compound	symmetry	system	functional	result
In₄GaAsBi₄	Imm2, orthorhombic	-	r2SCAN meta-GGA	density of states within about 0.2 eV of the Fermi level 0.054 states/eV per atom
ZrTaSnSe₆	P3m1, trigonal	-	r2SCAN+rVV10	density of states within about 0.2 eV of the Fermi level 0.292 states/eV per atom
Ta₂Se	P4/nmm, tetragonal	uniaxial ε_[100] = +2.4%, ε⊥ = 0	optB88-vdW	density of states within about 0.2 eV of the Fermi level 0.624 states/eV per atom; energy relative to the unstrained cell 7.296 meV/atom; uniaxial stress, positive in tension 5.091 GPa
TiAgSn	P6₃/mmc, hexagonal	-	WC	density of states within about 0.2 eV of the Fermi level 0.843 states/eV per atom
NbNi₂	Immm, orthorhombic	in the NbPt₂ lattice	DFT-LDA	density of states within about 0.2 eV of the Fermi level 0.965 states/eV per atom; mean Fermi velocity 3.471 10⁵ m/s
InScCu2O2Te2	P4mm	at 15 GPa	HSEsol	density of states within about 0.2 eV of the Fermi level 0.166 states/eV per atom
Hf₂ZrSe₄Te₂	P3m1, trigonal	pressure: 3 GPa	HSE12	density of states within about 0.2 eV of the Fermi level 0.081 states/eV per atom
NbPdGe	P-6m2	-	WC	density of states within about 0.2 eV of the Fermi level 0.713 states/eV per atom
HgPb₂Sn₂Te₅	Imm2, orthorhombic	-	DFT-LDA	density of states within about 0.2 eV of the Fermi level 0.275 states/eV per atom
tetragonal SrCuO₂	-	-	LAK	density of states within about 0.2 eV of the Fermi level 0.182 states/eV per atom; mean Fermi velocity 6.699 10⁵ m/s
SrMgAl₄	P6/mmm, hexagonal	-1% [11-20] uniaxial strain	vdW-DF-cx	density of states within about 0.2 eV of the Fermi level 0.490 states/eV per atom
PdAu₅	Cmmm, orthorhombic	-	PBEsol+SOC	density of states within about 0.2 eV of the Fermi level 0.337 states/eV per atom